Crystal  Symmetry  measured  Method  Result
Ti3Zn2Ga  Cmmm, No. 65  -  r2SCAN  theoretical density 6.16 g/cm³; signed distance to the hull of all other phases (positive above) 12 meV atom⁻¹; E_coh 3.67 eV per atom; total DOS at the Fermi energy 0.43 per eV per atom
thortveitite-type manganese pyrophosphate  -  density 3.71 g/cm³  r2SCAN+U  theoretical density 3.71 g/cm³; signed distance to the hull of all other phases (positive above) -30 meV atom⁻¹
SrV3O8  Cm, No. 8  -  r2SCAN  theoretical density 4.17 g/cm³; signed distance to the hull of all other phases (positive above) 88 meV atom⁻¹; E_coh 5.91 eV per atom
Ba2TeCl2  Pnma, No. 62  -  r2SCAN  theoretical density 4.36 g/cm³; signed distance to the hull of all other phases (positive above) 130 meV atom⁻¹; E_coh 4.28 eV per atom
Sm2WN4  Fddd, No. 70  -  r2SCAN  theoretical density 8.12 g/cm³; signed distance to the hull of all other phases (positive above) -58 meV atom⁻¹
stannite Cu2HgSiTe4  I-42m, No. 121  density 6.551 g/cm³ (stannite, 300 K, X-ray)  r2SCAN+rVV10  theoretical density 6.53 g/cm³; signed distance to the hull of all other phases (positive above) 0 meV atom⁻¹; E_coh 3.11 eV per atom
Mn5Fe4O12  P-1  -  r2SCAN+U  theoretical density 4.90 g/cm³; signed distance to the hull of all other phases (positive above) 8 meV atom⁻¹
Sb2Se5 (antimony pentaselenide)  Fdd2, No. 43  -  r2SCAN+rVV10  theoretical density 5.15 g/cm³; signed distance to the hull of all other phases (positive above) 73 meV atom⁻¹; E_coh 2.86 eV per atom